With r2SCAN+rVV10, we obtain for C14H19BF2O3 (P-1) an electron mass (along a) of 3.9 m_e.

Calculations on Tl2SbCl5 (C2) with r2SCAN+rVV10 yield an electron mass (along b) of 0.19 m_e and an electron mass (along c) of 9.7 m_e.

With r2SCAN+U, we obtain for CrP2O7 (P21/c) an electron mass (along b) of 1.2 m_e, an electron mass (at 2° from a) of 1.3 m_e and an electron mass (at 2° from the normal to the ab plane) of 7.9 m_e.

With r2SCAN+rVV10, we obtain for TlRbH2Cl4 (I422) an electron mass (in the ab plane) of 0.65 m_e and an electron mass (along c) of 0.59 m_e.

Calculations on C6H6N2O3 (P-1) with r2SCAN+rVV10 yield an electron mass (at 9° from the normal to the ab plane) of 2.3 m_e, an electron mass (at 9° from [110]) of 5.2 m_e and an electron mass (along [1−10]) of 22 m_e.

With r2SCAN meta-GGA, we obtain for Sm3Si6N11 (P4bm) an electron mass (in the ab plane) of 4.0 m_e and an electron mass (along c) of 1.8 m_e.

With r2SCAN+rVV10, we obtain for MgCaSrCl6 (P-31c) an electron mass (in the ab plane) of 0.41 m_e and an electron mass (along c) of 0.48 m_e.

With r2SCAN+rVV10, we obtain for TaCs3Te2S2 (Fmm2) an electron mass (along b) of 0.60 m_e, an electron mass (along a) of 1.3 m_e and an electron mass (along c) of 1.9 m_e.

With r2SCAN meta-GGA, we obtain for RuK2RbO4 (I-4) an electron mass (in the ab plane) of 4.3 m_e.

With r2SCAN meta-GGA, we obtain for GaInPbF6 (P312) an electron mass (in the ab plane) of 4.7 m_e and an electron mass (along c) of 0.86 m_e.

Calculations on GdC6N9 (Cmcm) with r2SCAN meta-GGA yield an electron mass (along a) of 37 m_e.

Calculations on V2Cu2CaO8 (P21/c) with r2SCAN meta-GGA yield an electron mass (along b) of 7.9 m_e and an electron mass (along a) of 11 m_e.

Calculations on CdAg2SiSe3S (Cm) with r2SCAN+rVV10 yield an electron mass (along b) of 0.14 m_e, an electron mass (at 15° from the normal to the bc plane) of 0.15 m_e and an electron mass (at 15° from c) of 0.19 m_e.

Calculations on MnCuRbSe2 (I-4m2) with r2SCAN meta-GGA yield an electron mass (in the ab plane) of 0.32 m_e and an electron mass (along c) of 0.30 m_e.

Calculations on C4H4N6O2 (P21/c) with r2SCAN+rVV10 yield an electron mass (along b) of 1.3 m_e and an electron mass (along c) of 3.1 m_e.

With r2SCAN meta-GGA, we obtain for OsLi3H7 (Cm) an electron mass (along b) of 0.76 m_e, an electron mass (at 5° from [10−1]) of 3.3 m_e and an electron mass (at 18° from [101]) of 4.8 m_e.

Calculations on K2Cr2O7 (C2/c) with r2SCAN meta-GGA yield an electron mass (at 23° from the normal to the ab plane) of 9.4 m_e, an electron mass (at 6° from [10−1]) of 22 m_e and an electron mass (along b) of 30 m_e.

Calculations on LaPS4 (P21/c) with r2SCAN+rVV10 yield an electron mass (at 7° from c) of 0.97 m_e, an electron mass (along b) of 1.1 m_e and an electron mass (at 7° from the normal to the bc plane) of 1.8 m_e.

Calculations on AlTlCl4 (Pnma) with r2SCAN+rVV10 yield an electron mass (along a) of 0.66 m_e, an electron mass (along c) of 1.3 m_e and an electron mass (along b) of 1.6 m_e.

Calculations on C12H18Cd3N12O2S4 (P-1) with r2SCAN+rVV10 yield an electron mass (at 8° from c) of 1.5 m_e, an electron mass (at 12° from a) of 2.6 m_e and an electron mass (at 5° from the normal to the ac plane) of 4.0 m_e.

Calculations on CrMnCoO4 (Imma) with r2SCAN+U yield an electron mass (along b) of 1.0 m_e, an electron mass (along c) of 1.1 m_e and an electron mass (along a) of 1.2 m_e.

Calculations on Cu5La4BaO12 (P4/m) with r2SCAN meta-GGA yield an electron mass (in the ab plane) of 1.3 m_e and an electron mass (along c) of 1.1 m_e.

With r2SCAN meta-GGA, we obtain for TlBiC2O6 (C2/c) an electron mass (at 3° from the normal to the bc plane) of 0.78 m_e, an electron mass (along b) of 0.84 m_e and an electron mass (at 3° from c) of 1.2 m_e.

Calculations on qtz-C8H4F6N4Zn with r2SCAN+rVV10 yield an electron mass (in the ab plane) of 10 m_e and an electron mass (along c) of 28 m_e.